r²SCAN+U and HSE06 run on orthorhombic PdCrO₄ (Cmmm) finished: highest polar longitudinal frequency = 819 cm-1
r2SCAN run on rhombohedral MgZn₂WO₆ (R3) finished: highest polar longitudinal frequency = 847 cm-1
r²SCAN+U and HSE06 run on VP2O7 (P21) finished: highest polar longitudinal frequency = 1266 cm-1
r2SCAN run on monoclinic LiBeN (P2₁/c) finished: highest polar longitudinal frequency = 1148 cm-1
r²SCAN+U and HSE06 run on monoclinic Ba₂VOF₆ (Cc) finished: highest polar longitudinal frequency = 995 cm-1
r²SCAN and r²SCAN+rVV10 run on trigonal BaSn₂Te₃ (P3̄m1) finished: highest polar longitudinal frequency = 144 cm-1
r2SCAN run on tetragonal Cu₂InGaSe₄ (I4̄) finished: highest polar longitudinal frequency = 244 cm-1
r2SCAN run on Ba3SrMo4O16 (P1) finished: highest polar longitudinal frequency = 915 cm-1
r2SCAN run on Si3As4 (P-43m) finished: highest polar longitudinal frequency = 436 cm-1
r²SCAN+U and HSE06 run on CoGaF5 (C2/c) finished: highest polar longitudinal frequency = 701 cm-1
r²SCAN and r²SCAN+rVV10 run on monoclinic KLi₂(OH)₃ (P2₁/m) finished: highest polar longitudinal frequency = 3746 cm-1
r2SCAN run on orthorhombic Ca₄N₂S (Cmcm) finished: highest polar longitudinal frequency = 538 cm-1
r²SCAN and r²SCAN+rVV10 run on hexagonal Ba₂Zn₂Sb₂O (P6₃/mmc) finished: highest polar longitudinal frequency = 517 cm-1
r2SCAN run on BaTiSi3O9 (P-6c2) finished: highest polar longitudinal frequency = 1105 cm-1
r²SCAN+U and HSE06 run on monoclinic SrAg₂MnV₂O₈ (C2/c) finished: highest polar longitudinal frequency = 923 cm-1
r2SCAN run on triclinic (NH₄)₂In₂B₂P₄O₁₆(OH)₂ (P1̄) finished: highest polar longitudinal frequency = 3623 cm-1
r²SCAN and r²SCAN+rVV10 run on trigonal PtSeS (P3m1) finished: highest polar longitudinal frequency = 317 cm-1
r2SCAN run on orthorhombic SrGeO₃ (P2₁2₁2₁) finished: highest polar longitudinal frequency = 854 cm-1
r2SCAN run on cubic Cu₆SnWS₈ (F4̄3m) finished: highest polar longitudinal frequency = 429 cm-1
r²SCAN and HSE06 run on monoclinic Na₂Cu₂TeO₆ (C2/m) finished: highest polar longitudinal frequency = 731 cm-1
r2SCAN run on MgMo2O7 (P21/c) finished: highest polar longitudinal frequency = 1032 cm-1
r2SCAN run on Ba3SrN2F2 (Cm) finished: highest polar longitudinal frequency = 451 cm-1
r²SCAN and r²SCAN+rVV10 run on tetragonal Tl₆SI₄ (P4/mnc) finished: highest polar longitudinal frequency = 203 cm-1
r2SCAN run on KGaH4 (Pnma) finished: highest polar longitudinal frequency = 1904 cm-1